DFT results

| Crystal | Case | Method | Remark | Result |
|---|---|---|---|---|
| Sn(NMe2)4 adsorbed on α-quartz SiO2(0001) with 9.7 geminal silanols per nm² | coverage 0.70 × 10¹⁴ cm⁻², molecular state | r2SCAN+rVV10 | at best metastable, as a reacted form is lower in r2SCAN+rVV10 | smallest H-acceptor separation among surface-donated O-H···N hydrogen bonds 1.65 Å; largest change in Sn-N bond length on adsorption 0.053 Å; largest change in C-N bond length on adsorption 0.021 Å; largest change in C-H bond length on adsorption -0.014 Å |
| SiH3(NMe2) adsorbed on Si(100)-(2×1), with one OH and one H on each dimer, and every OH on the same side of the row | coverage 0.85 × 10¹⁴ cm⁻², molecular state | r2SCAN+rVV10 | - | smallest H-acceptor separation among surface-donated O-H···N hydrogen bonds 1.68 Å; largest change in Si-N bond length on adsorption 0.041 Å; largest change in C-N bond length on adsorption 0.016 Å; largest change in Si-H bond length on adsorption -0.013 Å |
| H₂O/β-Si₃N₄(0001) with 6.0 NH₂ and 6.0 NH per nm² | coverage 0.67 × 10¹⁴ cm⁻², molecular state | r2SCAN+rVV10 | - | shortest H-bond distance r(H···N), adsorbate O-H donor 1.89 Å; largest change in O-H bond length on adsorption 0.020 Å |
| (3-aminopropyl)triethoxysilane adsorbed on TiN(111), with a full layer of NH in the places of the next N | coverage 0.68 × 10¹⁴ cm⁻², molecular state | r2SCAN+rVV10 | an idealized termination | smallest H-acceptor separation among surface-donated N-H···O hydrogen bonds 2.17 Å; largest change in Si-O bond length on adsorption 0.012 Å |